| Formula | Space group | Theory | Electronic density of states near the Fermi level (within about 0.4 eV) [states/eV per atom] |
|---|---|---|---|
| Hf₃Si₂ | P4/mbm, no. 127 | OFR2 | 0.655 |